At the PBEsol+DMFT level, CrAg2 intermetallic (#63) (using the CrPt2 cell parameters) shows a calculated band gap of 0.00 eV.

At the rSCAN level, Pb2Sn2AsSb3 (#12) shows an electronic density of states near the Fermi level (within about 0.2 eV) of 0.548 states/eV per atom.

According to PBEsol, Sc3Rh4Zn intermetallic (#166) has a length of lattice vector a of 4.436 angstrom, a unit-cell parameter c of 21.69 angstrom, a crystal density of 8.248 g/cc and a mean nearest-neighbour (NN) spacing of 2.655 angstrom.

At the r2SCAN level, Sc5HfCu4 (P4/mmm) shows an atomic volume of 18.2 Å^3/atom.

According to PET-OMat-S (machine-learned potential), Ta5Cr4Mo (P4/mmm) has a Hill-averaged shear modulus GH of 62.15 GPa, a VRH-averaged elastic modulus E of 170.0 GPa, a second-order elastic constant C11 of 337.9 GPa, a second-order elastic constant C12 of 150.0 GPa, a second-order elastic constant C13 of 151.7 GPa and a second-order elastic constant C33 of 341.5 GPa.

At the r2SCAN level, Mg2Cd3ZnS6 (magnesium cadmium zinc sulfide) (#10) shows a formation energy of -0.99 eV per atom.

At the r2SCAN+D3(BJ) level, VSn2Se6 (C2/m) shows an atomic volume of 24.2 Å^3/atom.

According to MACE-MPA-0 (machine-learned potential), Y3Lu3Ta2O14 (yttrium lutetium tantalum oxide) (#5) has a B0 of 141 GPa.